r2SCAN gives Mo5SiB2 in I4/mcm a net spin moment of 0.00 μB/atom.

r2SCAN+U gives VTcCl5F in P1 a maximum local moment m_max of 2.12 μ_B, a saturation magnetic polarisation J_s of 0.00 T and a magnetic energy difference ΔE = E_other − E_FM (lowest-energy other order) of -45.2 meV per magnetic atom.

PBEsol+DMFT at 600 K, paramagnetic predicts that TiBr₂ in P3̄m1, #164 (double counting: following, kelvin: 600) has a gap in the paramagnetic DMFT spectral function of 0.7 eV, a largest screened local moment along one axis from paramagnetic DMFT of 1.9 μ_B and a highest DMFT-calculated instantaneous local moment along the quantization axis of 2.10 μ_B.

r2SCAN+U gives FeClF₂ in Cc, #9 a volumetric mass density of 3.30 g/cm³ and a formation energy ΔE_cp relative to the most competing phases of 65 meV per atom.